Simulation summary

* La2CoRh2Ni [C2/m], uniaxial strain ∥ [010]: +1.6%: TM calculated band gap Eg 0.0 eV
* CsRb2MgBr5 [Immm], biaxial ε∥ = +1.5%, (100) plane: DD-r2SCANH+SOC calculated band gap Eg 6.8 eV
* TlSbF6 [R-3m], +1.5% shear strain between [1-100] and [11-20]: DFT-PBEsol calculated band gap Eg 4.4 eV
* LaAgCdP2 [P3m1], in the LaAgCdAs2 lattice: HSEsol calculated band gap Eg 1.2 eV
* CoRh2Pt [I-4m2]: DFT-HSE06 calculated band gap Eg 0.0 eV
* Fe2Co [C2/m]: PBEsol+SOC calculated band gap Eg 0.0 eV
* PtS2 [R-3m]: vdW-DF-cx calculated band gap Eg 0.6 eV [measured: PtS2 (P-3m1): band gap 0.95 eV]
* ScAlO3 [P21/m]: r2SCANh calculated band gap Eg 6.5 eV
* Ta3CrMo2 [P4/mmm], on the lattice of Ta3WMo2: DFT-HSE06 calculated band gap Eg 0.0 eV
* Ru2PtAl3 [Cmmm]: HISS+SOC calculated band gap Eg 0.0 eV
* Al4N3As [R-3m]: DFT-HSE06 calculated band gap Eg 0.0 eV
* Fe2Co3 [I4/mmm]: MS1 calculated band gap Eg 0.0 eV
* Be3Zn3S5Se [P3m1]: DFT-HSE06 calculated band gap Eg 3.0 eV
* BaAl2GaSi [I4mm]: DFT (LDA) calculated band gap Eg 0.0 eV
* CsRb3Br3I [Amm2]: DFT-HSE06 calculated band gap Eg 4.9 eV
* Ti3Li [P4/mmm]: DFT-HSE06 calculated band gap Eg 0.0 eV
* Ca2NiSbO6 [Fm-3m]: HSE12 calculated band gap Eg 0.0 eV
* In3NAs2 [P3m1], uniaxial strain ∥ [0001]: -3%: optB88-vdW calculated band gap Eg 0.0 eV
* ScMg3AlO6 [R3m]: GW (G0W0@PBEsol) calculated band gap Eg 5.5 eV
* Na2PbCdCl6 [R3], +1.5% uniaxial strain along [1-100], other dimensions held: DFT-r2SCAN calculated band gap Eg 3.9 eV
* Ag3Pt [I4/mmm]: DFT-r2SCAN calculated band gap Eg 0.0 eV
* B3P2Sb [Imm2]: DFT (LDA) calculated band gap Eg 0.6 eV
* V6Zn2C [I4/mmm]: DFT-PBEsol calculated band gap Eg 0.0 eV
* CsZnAs [Cmcm]: DFT (LDA) calculated band gap Eg 0.4 eV
* HfIrCu [Cmcm]: SCAN+rVV10 calculated band gap Eg 0.0 eV
* ZrTiPtS6 [P3m1]: evGW0@r2SCAN calculated band gap Eg 1.1 eV
* PtSSe [P3m1], at 6 gigapascals: HSE06+D3(BJ) calculated band gap Eg 0.0 eV
* LiYAuAl [F-43m]: HSEsol calculated band gap Eg 0.4 eV
* zinc-blende CdS: OFR2 calculated band gap Eg 1.2 eV [measured: band gap 2.42 eV (sphalerite, 298 K)]
* Sr2RuZnO6 [C2/m]: DFT-HSE06 (remark: doubtful) calculated band gap Eg 0.7 eV
* As4S3O [P1], biaxial ε∥ = +3%, (001) plane: HSE06+D3(BJ) calculated band gap Eg 0.6 eV
* MgCdSn2O6 [Pm]: DFT-r2SCAN calculated band gap Eg 1.9 eV